Computed values

| Formula | Symmetry | Theory | Bulk modulus [GPa] |
|---|---|---|---|
| Al3 Mg1 O8 Sc1 Zn1 | R3m | SevenNet-l3i5 (machine-learned potential) | 174 |
| Sc3InN4 | Pm-3m | DFT (PBEsol) | 204 |
| I4 Pb1 Sn1 | R-3m | PBE+D3(BJ) | 14 |
| S3 Sb2 Y4 | P-6m2 | SevenNet-l3i5 (machine-learned potential) | 56 |
| S1 Sb2 Se1 Te1 | R3m | PET-MAD-S 1.6+D3(BJ) (machine-learned potential) | 37 |
| Co2 Fe3 Ni1 | P4/mmm | DFT (PBE) | 181 |
| Cs2 Nb1 O12 Sb1 W2 | C2/m | PET-MAD-S 1.6+D3(BJ) (machine-learned potential) | 121 |
| L10 PdNi | P4/mmm | RPBE | 158 |
| La1 Si4 Sr1 | P2/c | MACE-MPA-0 (machine-learned potential) | 68 |
| Mo3MnAl2 | P4mm | MACE-MPA-0 (machine-learned potential) | 180 |
| GaAlO3 | R-3c | DFT (PBEsol) | 199 |
| Al2 Mg1 N8 Si3 Zn2 | Pm | SevenNet-l3i5 (machine-learned potential) | 180 |